Calculated properties

| compound | symmetry | functional | result |
|---|---|---|---|
| Ca₃CmTi₄O₁₂ | Pm, #6 | r2SCAN+U | volume per atom 11 Å3/atom |
| HfN₄NbY₂ | P2/m, #10 | r2SCAN | plasma energy ħω_p 5.09 eV; v_F,rms 6.38 ×10⁵ m/s; ρλ 12.7 ×10⁻¹⁶ Ω m²; smallest principal plasma frequency 4.63 eV; maximum plasma frequency 5.33 eV; ρλ along the most favorable axis 11.6 ×10⁻¹⁶ Ω m² |
| AuCeCsSe₃ | Cmcm, #63 | r2SCAN+rVV10 | calculated spin-orbit-corrected direct band-gap energy 0.63 eV |
| AsMgO₆Rh | P3̄1c, #163 | r2SCAN | NN As–O separation 1.83 angstrom; NN Rh–O separation 1.95 angstrom; NN Mg–O separation 2.12 angstrom |